Simulation summary

corundum (aluminum oxide), hafnium on the aluminum site (Hf_Al), charge 0, spin 1/2, about C3 symmetry, nucleus: O with 3 Al at 1.83 to 1.96 Å and 1 Hf at 2.03 Å, 2.03 Å from the atom with the most spin, mean of 3 alike | r²SCAN on HSE06 geometries | eQV_zz/h at the ¹⁷O nucleus 2.56 MHz | net spin within the atom's Voronoi cell 0.044 electrons
monoclinic zirconium dioxide [P2_1/c, No. 14], interstitial zirconium (Zr_i), charge +1, spin 1/2, about C1 symmetry, nucleus: O with 4 Zr at 2.14 to 2.24 Å, 2.16 Å from the atom with the most spin | r²SCAN on HSE06 geometries | eQV_zz/h at the ¹⁷O nucleus 1.12 MHz | net spin within the atom's Voronoi cell 0.044 electrons
α-quartz silica [P3_221, No. 154], phosphorus–fluorine defect pair (P_Si–F_O), charge +1, spin 1/2, about C1 symmetry, nucleus: O with 2 Si at 1.61 to 1.62 Å, 3.32 Å from the atom with the most spin | r²SCAN on HSE06 geometries (remark: this charge is never the stable one) | eQV_zz/h at the ¹⁷O nucleus -5.08 MHz | net spin within the atom's Voronoi cell 0.010 electrons
monoclinic HfO2 [P21/c], interstitial Mo, charge +1, spin 1/2, about C1 symmetry, nucleus: O with 3 Hf at 2.03 to 2.12 Å, 2.93 Å from the atom with the most spin | r²SCAN on HSE06 geometries | eQV_zz/h at the ¹⁷O nucleus 0.76 MHz | net spin within the atom's Voronoi cell 0.032 electrons
InGaZnO4 [P2/m], Rh on Ga's site, Ga and Zn ordered in rows, charge +1, spin 1/2, about Cs symmetry, nucleus: O with 1 Rh at 1.99 Å and 3 In at 2.22 to 2.28 Å, 1.99 Å from the atom with the most spin | r²SCAN on HSE06 geometries | eQV_zz/h at the ¹⁷O nucleus -4.23 MHz | net spin within the atom's Voronoi cell 0.003 electrons
zincite (zinc oxide), missing zinc atom (v_Zn), charge 0, spin 1, about Cs symmetry, nucleus: O with 3 Zn at 2.00 to 2.01 Å, with the most spin, mean of 2 alike | r²SCAN on HSE06 geometries | eQV_zz/h at the ¹⁷O nucleus -6.22 MHz | net spin within the atom's Voronoi cell 0.544 electrons
rutile germania, nitrogen on the oxygen site (N_O), charge 0, spin 1/2, about C2v symmetry, nucleus: O with 3 Ge at 1.88 to 1.90 Å, 2.47 Å from the atom with the most spin | r²SCAN on HSE06 geometries | eQV_zz/h at the ¹⁷O nucleus 7.41 MHz | net spin within the atom's Voronoi cell 0.002 electrons
rutile titanium dioxide, vacancy–aluminum defect pair (v_O–Al_Ti), charge +2, spin 1/2, about C1 symmetry, nucleus: O with 2 Ti at 1.86 to 2.12 Å and 1 Al at 1.89 Å, 2.58 Å from the atom with the most spin | DD-PBE0 on HSE06 geometries (remark: the sign means little, as η is near 1) | eQV_zz/h at the ¹⁷O nucleus -1.91 MHz